First-principles data

aqueous [Ti(C4H3O5)(OH)3]²⁻, octahedral, singlet, ligand bound by 1 alcohol O and 2 carboxyl O; ligand, in any protonation state: L-malate by B3LYP-D4/C-PCM with 12 explicit outer waters -> mean Ti–O bond length (alcohol O of the ligand) 1.944 angstrom, ⟨r(Ti–O_carboxyl)⟩ 2.167 angstrom, mean Ti–OH bond distance 1.874 angstrom, hydrogen-bond number N_HB (donor: solute, acceptor: outer waters) 2, number of solute–outer water hydrogen bonds with the solute as acceptor 9